{"formula": "Al3SbAs2", "sg": "P-3m1", "xc": "OFR2", "cell volume per atom [Å³/atom]": 20}
{"formula": "MoPO5", "sg": "C2/c", "xc": "PBEsol+SOC", "magnetic moment per atom [Bohr magnetons per atom]": 0.1}